DFT results

compound & symmetry & case & theory & result \\
\hline
Al2S3 & R-3c & - & r2SCAN meta-GGA & V/N 17 A^3/atom \\
Cu2InAlO4 & P2/m & -2.4% biaxial strain in the (001) plane, other dimensions held & PBEsol+U & electron band mass 0.46 m₀ \\